{"compound": "MgAl2O4 with an amorphous structure", "system": "one triplet O2 molecule, at the migration bottleneck of one glass model, centred 1.03 Å from the nearest atom before gas insertion, tightest contact 1.90 Å from guest O to host Al", "method": "rev-vdW-DF2 on r²SCAN+rVV10 geometries", "remark": "not checked against measurements; a learned potential made the glass; bonds of the glass change; the search can miss sites where the gas takes an electron or reacts; for the intact gas, which may also react with the glass; the gas reacts beyond the saddle; the barrier is only a lower bound for its path; the gas is partly an ion, which semilocal DFT favours; some of the gas's spin passes to the glass; a lower path may be missing", "percolation barrier for permeation through the glass, measured from the free gas [eV]": 3.02, "E_TS − E_min for diffusion (TS: highest point of the easiest path through the glass, min: lowest-energy site) [eV]": 2.30}
{"compound": "the reaction CH2CCH2* → CH2CCH* + H* on Co(0001)", "method": "rev-vdW-DF2", "remark": "this method missed its lab check; the saddle is mainly another motion than the bond's breaking", "E_TS relative to the gas-phase reactant [eV]": -1.56}
{"compound": "β-Si3N4(0001) slab capped with 6.0 OH/nm² and 6.0 NH/nm²", "system": "etch step (*N)Si(OH)3 + H2O(g) → *NH + Si(OH)4(g) (H2O breaking the last Si-N back bond; once the site has reacted with 2 H2O), cell area 1.50 nm²", "method": "HSE06-D3(BJ)//r²SCAN+rVV10 with a ωB97M-V cluster correction", "remark": "r2SCAN+rVV10 missed its lab check on barriers; the reference surface relaxed to a lower form; the surface is metastable, as it has a lower form", "E(TS) − E(adsorbed reactants) [eV]": 2.00, "E(TS) − E(separated reactants) [eV]": 1.40, "transition-state energy relative to the adsorbed products [eV]": 2.52}
{"compound": "Al3Ru2", "space_group": "I4/mmm, No. 139", "system": "Co substitutional on Ru, chemical-potential range limited by precipitation of the pure elements or by vacancies forming spontaneously, without other compounds as competing phases", "method": "DFT (r2SCAN)", "remark": "not checked against measurements", "solution energy of Co under Ru-rich conditions, relative to bulk Co [eV]": 0.78, "solution energy of Co under Al-rich conditions, relative to bulk Co [eV]": -1.14}
{"compound": "diamond cubic Si", "space_group": "Fd-3m", "system": "As on Si's site next to Pt on Si's site, in its lowest form at each charge", "method": "DFT (r2SCAN)", "minimum principal component of the elastic dipole tensor, charge state +1, Fermi level at the valence band maximum (positive for expansion) [eV]": -5.6, "median eigenvalue of P_ij for q = +1 and E_F = E_v (positive = lattice expansion) [eV]": -5.6, "maximum principal elastic dipole, charge +1, E_F − E_VBM = 0 (positive for expansion) [eV]": 12.1}
{"compound": "isolated Co atom on TiN(111) precovered with 1 ML of NH at the next-layer N positions", "method": "r²SCAN+rVV10", "remark": "this method missed its lab check on metal adatoms; the adatom is metastable, as it's lower once it enters or rearranges the surface; it has partly or wholly broken a bond of the surface; an idealized termination", "adatom binding energy relative to the free atom (negative = bound) [eV]": -3.208}
{"compound": "Ta", "space_group": "Im-3m, No. 229", "system": "W on Ta's site at the 1/2⟨111⟩ 71° mixed dislocation, 1/2⟨111⟩(110) slip system, dislocation line along ⟨111⟩, one defect every 8.5 Å along the dislocation", "method": "DFT (PBEsol)", "W nearest-neighbour distance at the dislocation core [Å]": 2.68, "q_Löwdin(W) at the dislocation core [e]": 0.12, "distance of the lowest-energy site from the dislocation core centre [Å]": 3.0, "Voronoi excess volume of its most favourable core site before segregation [%]": -4.0}
{"compound": "gas-phase dissociation SeMe(NiPr2)⁺ → Se(NiPr2) + CH3⁺", "method": "ωB97M-V//ωB97X-D3(BJ)", "remark": "not checked against measurements; the ion is at best metastable", "energy of dissociation at 0 K [eV]": 4.85}
{"compound": "O_i point defect near the interface of a-ZrO2 on a-Al2O3", "system": "distance to interface 1 = 5.5 Å, in a-Al2O3, local coordination 2 Al + 1 O at q = 0, 4 Al at q = -2", "method": "hybrid DFT (HSE06)", "remark": "one site in one model; includes a wider rearrangement of the stack; not converged with the cell's size; this method missed its lab check", "effective correlation energy U (negative for negative-U behavior), charge state -1 [eV]": -0.01}
{"compound": "Mo((CH3)3CN)2(N(CH3)2)2 adsorbed on Si-terminated tetragonal MoSi2(112) precovered with 19.4 Mo per nm²", "system": "supercell area of 1.65 nm²", "method": "optB88-vdW//rev-vdW-DF2", "remark": "the same calculation in rev-vdW-DF2 missed its lab check on clean surfaces; an adsorbed state may be short-lived", "E_ads (negative if bound) [eV]": -6.05, "change in adsorption energy relative to the clean surface (positive = weaker binding) [eV]": -2.80}
{"compound": "wurtzite AlN", "space_group": "P63mc", "system": "Co on Al's site, charge +1, 5 unpaired electrons, no free-carrier scattering, 1e20 defects/cm³, averaged over directions", "method": "HSE06 (partly with r²SCAN force constants) + T-matrix and Boltzmann transport", "remark": "the same calculation in r2SCAN missed its lab check on dopants that give free carriers; leaves out scattering by the defect's spin or reorientation", "phonon thermal conductivity at 300 K with the defect's mass mismatch but unchanged force constants [W m⁻¹ K⁻¹]": 217}
{"compound": "(100)-oriented Si0.5Ge0.5 with a 2×1 surface whose dimer atoms each carry one H", "system": "etch step (*Si)Ge(OH)3 + H2O(g) → *SiH + Ge(OH)4(g) (H2O breaking the last Ge-Si back bond; once the site has reacted with 2 H2O), at the Ge atom initially coordinated to three O at 1.78, 1.79 and 1.80 Å and one Si at 2.39 Å, breaking the 2.39 Å bond, 1.22 nm² supercell", "method": "HSE06-D3(BJ)//r²SCAN+rVV10 with a CCSD(T) cluster correction", "remark": "r2SCAN+rVV10 missed its lab check on barriers; a lower path may exist; may include the relief of strain in an etched pit; one random arrangement of the alloy", "transition-state energy relative to the adsorbed products [eV]": 2.29}
{"compound": "reaction Cu(dmap)2* → Cu(dmap)* + dmap* on Al-terminated θ-CuAl2(001) precovered with 2.7 C2H5 per nm²", "system": "1.83 nm² cell, dmap: 1-dimethylamino-2-propoxide", "method": "rev-vdW-DF2", "remark": "the saddle has no imaginary mode on a rigid slab; the surface itself rearranges", "Cu–O distance in the transition state, breaking bond [Å]": 2.71, "Q_ads^TS (Bader, net) [e]": -2.41, "ZPE correction to the forward barrier [eV]": 0.00}
{"compound": "gas-phase protolysis Co(EtCp)2 + HCl → Co(EtCp)Cl + EtCpH", "system": "EtCpH: 1-ethylcyclopentadiene", "method": "PBE0-D3(BJ) on a saddle from the learned potential OrbMol-v2", "remark": "not checked against measurements; DFT didn't confirm this saddle", "transition-state electronic energy relative to the separated reactants (doublet path, step 1 of 2) [kJ/mol]": 49.4}
{"compound": "CO2 adsorbed on the O-precovered (12.9 nm⁻²), Si-terminated (112) surface of tetragonal WSi2", "system": "supercell area of 1.24 nm²", "method": "optB88-vdW//rev-vdW-DF2", "remark": "the same calculation in rev-vdW-DF2 missed its lab check on clean surfaces; the surface itself rearranges; the layer rearranges into a higher form than its reference, and a lower one may exist; may include a further rebuilding of the surface", "E_ads (negative if bound) [eV]": -0.92, "change in adsorption energy relative to the clean surface (positive = weaker binding) [eV]": 0.04}
{"compound": "amorphous In-Ga-O with In:Ga = 1:5", "system": "O atom (bonded to 2 In and 1 Ga; 3.54 Å from the defect) at an O vacancy holding one H (charge -1; as H on metal; the missing O was bonded to 1 In and 2 Ga; nearest metals Ga at 1.3 Å, Ga at 2.0 Å, In at 2.2 Å, Ga at 3.5 Å and Ga at 3.6 Å)", "method": "LAK on r²SCAN geometries", "remark": "such values missed their lab check; a learned potential made the glass; metals trap two of the electrons, and in HSE06 such forms are almost never as stable as charge +1", "¹⁷O NMR quadrupolar coupling parameter C_Q [MHz]": 1.76}
{"compound": "HCOOH* decomposition to HCOO* + H* over Rh(211) in the presence of coadsorbed ethylcyclopentadienyl (EtCp) at 1.7 nm⁻²", "system": "supercell area of 1.78 nm²", "method": "harmonic transition-state theory on rev-vdW-DF2", "remark": "this method missed its lab check on clean surfaces' barriers", "decadic logarithm of the forward rate coefficient in s⁻¹ at 200 °C": 12.0, "decadic logarithm of the forward rate coefficient in s⁻¹ at 300 °C": 12.2, "decadic logarithm of the forward rate coefficient in s⁻¹ at 400 °C": 12.3, "log10 of the reverse rate constant in s⁻¹ at 300 °C, per site at unit coverages": 3.9}
{"compound": "amorphous In-Ga-Zn-O (In:Ga:Zn = 3:1:2)", "system": "Zn atom (neighbours O at 1.88, 1.93, 1.99 and 2.11 Å; nearest metal Ga at 3.14 Å; 2.43 Å from the defect) at interstitial H (charge +1; as a hydroxyl; nearest metals Zn at 2.4 Å, In at 2.5 Å, Zn at 2.7 Å, In at 2.8 Å and Ga at 2.8 Å)", "method": "HSE06 on r²SCAN geometries", "remark": "such values missed their lab check; a learned potential made the glass", "C_Q(⁶⁷Zn) [MHz]": 25.3, "EFG asymmetry parameter η": 0.48}
{"compound": "amorphous In-Ga-O with In:Ga = 2:1", "system": "In atom (bonded to 5 O at 2.08 to 2.18 Å), defect-free, melt-quenched sample 3", "method": "LAK on r²SCAN geometries", "remark": "such values missed their lab check, which had only other elements; a learned potential made the glass", "indium-115 quadrupolar coupling C_Q [MHz]": 225}
{"compound": "Al adatom at a close-packed Ni(100) step", "method": "RPBE", "E_step − E_terrace (adatom at the lower step edge) [eV]": -0.489}
{"compound": "Pca2₁ Hf0.75Zr0.25O2 with 6.25% Ca on cation sites, compensated by vacancies on 3.12% of O sites", "system": "cell relaxed to zero stress, single Hf23Zr7Ca2O62 SQS, all units switched together through Pbcm, oxygen penetrating the cation planes", "method": "r²SCAN+rVV10", "remark": "this method missed its lab check; real films switch at far lower fields", "intrinsic coercive field for forward switching, from the steepest slope of the energy path [MV/cm]": 18.6, "ideal coercive field from the steepest point of the switching energy profile, backward [MV/cm]": 18.5}
{"compound": "gas-phase dissociative electron attachment e⁻ + Sn(MeCp)2 → Sn(MeCp) + MeCp⁻", "method": "B2GP-PLYP-D3(BJ)//ωB97X-D3(BJ)", "remark": "not checked against measurements", "thermochemical onset at 0 K [eV]": 1.21}
{"compound": "amorphous In-Ga-O with In:Ga = 1:2", "system": "O atom (bonded to 4 Ga at 1.90 to 2.17 Å), defect-free, melt-quenched sample 5", "method": "r²SCAN with semicore states", "remark": "such values missed their lab check; a learned potential made the glass", "¹⁷O NMR quadrupolar coupling parameter C_Q [MHz]": -3.11}
{"compound": "Ru", "space_group": "P6_3/mmc, No. 194", "system": "C-S pair (interstitial C and S on Ru's site), 96-atom host supercell", "method": "PBEsol on rescaled r²SCAN geometries", "remark": "not checked against measurements; the interaction reaches far, so further shells and periodic images may matter", "maximum binding energy among the configurations examined (attraction positive) [eV]": 0.645}
{"compound": "BN", "space_group": "F-43m", "system": "recoiling B atom, bonded to 4 N, 184-atom cell at 0 K, kicked along [0.27 -0.77 1], 48° from pointing at a bonded neighbour, on a line that passes 0.6 Å from the B atom 2.5 Å ahead", "method": "r²SCAN molecular dynamics", "maximum displacement of the primary knock-on atom after a recoil of 74 eV [Å]": 3.84, "maximum displacement of the primary knock-on atom after a recoil of 88.7 eV [Å]": 4.04, "maximum displacement of the primary knock-on atom after a recoil of 106 eV [Å]": 6.18, "maximum displacement of the primary knock-on atom after a recoil of 117 eV [Å]": 7.12, "maximum displacement of the primary knock-on atom after a recoil of 128 eV [Å]": 7.09}
{"compound": "the reaction Si3H8* → SiH3SiH2SiH2* + H* on Si-terminated NbSi2(10-12) precovered with 7.8 CH3 per nm²", "system": "1.53 nm² cell", "method": "harmonic transition-state theory on optB88-vdW//rev-vdW-DF2", "remark": "the same calculation in rev-vdW-DF2 missed its lab check on clean surfaces' barriers; the surface itself rearranges; may include a further rebuilding of the surface; getting through the layer probably has a higher barrier", "log10 of the probability of reaction per impinging gas molecule at 300 °C, provided the layer does not block it": -2.8}
{"compound": "free sheet of graphene", "system": "one impact of a neutral 25 eV F atom, incident along the normal, aimed at a point 0.1 Å from the highest C atom, on a line that passes 0.10 Å from C at the top and 1.36 Å from C at the top, slab at 0 K, depths below the host's highest atom, negative above it", "method": "r²SCAN molecular dynamics", "remark": "one trajectory, not a mean", "instantaneous penetration depth of the projectile at 63.1 fs [Å]": -1.78}
{"compound": "the reaction Ti(N(CH3)2)2Cl2* + Si* → Ti(N(CH3)2)2Cl* + SiCl* on Si/Ti-terminated C54-TiSi2(131) (axes a < b < c)", "method": "RPBE//rev-vdW-DF2", "remark": "this method puts whole depositions too far uphill", "Δ_rE for separately adsorbed species [eV]": -0.39}
{"compound": "NiSi", "space_group": "Pnma, No. 62", "system": "As-N pair (As on Si's site and N off-centre on a vacant Ni site), MnP structure, 96-atom host supercell", "method": "RPBE on rescaled r²SCAN geometries", "remark": "not checked against measurements; may include binding to the vacancy beside N; the interaction reaches far, so further shells and periodic images may matter", "maximum binding energy among the configurations examined (attraction positive) [eV]": 0.248}
{"compound": "bare Mo(110)", "system": "band of the rock of CH3 bonded to Si (mixed with the rock of CH3 bonded to Mo and Si; the higher in wavenumber of 2 such; one mode per cell) at the reacting site after the step SiMe3(NMe2) → SiMe3* + NMe2*, 1.1 nm² cell", "method": "DFT (PBEsol)", "remark": "not checked against measurements; the product may have lower forms", "IR band intensity per simulation cell (electric field along the surface normal) [km/mol]": 0.0}
{"compound": "Ge(100)-(2×1), with one H on each dimer atom", "system": "band of the symmetric Hf-N stretch of N bonded to two C and Hf (mixed with the rock of CH3 bonded to N; symmetric N-C stretch of CH3 bonded to N; one mode per cell) at the reacting site after the step Ge-H* + Hf(NMe2)4 → Ge-Hf(NMe2)3* + HNMe2, 1.3 nm² cell", "method": "DFT (PBEsol)", "remark": "not checked against measurements; the product may have lower forms; rough, from few k-points", "in-plane infrared intensity I_x + I_y per cell [km/mol]": 45}
{"compound": "m-HfO2", "system": "vacancy–Ca defect pair (V_O–Ca_Hf), charge -1, spin 1/2, on the O site with 3 Hf at a mean 2.08 Å, about C1 symmetry, nucleus: Ca with 6 O at 2.18 to 2.35 Å, part of the defect, 4.01 Å from the atom with the most spin", "method": "hybrid DFT (HSE06)", "calcium-43 NQCC [MHz]": -4.81, "EFG asymmetry parameter η": 0.53, "spin-up minus spin-down electron count in the atom's Voronoi cell [electrons]": 0.124, "s-orbital spin population in the atom's PAW sphere [electrons]": 0.009, "p-orbital spin population in the atom's PAW sphere [electrons]": 0.004, "integrated d spin density inside the atomic PAW sphere [electrons]": 0.018}